First-principles data

4H-SiC (space group P6_3mc), F_i–Be_Si, 4H polytype, charge -1, C1 symmetry, atom: the defect's F, with 1 C and 1 Be as neighbours by r²SCAN => C–F–Be bond angle 149 °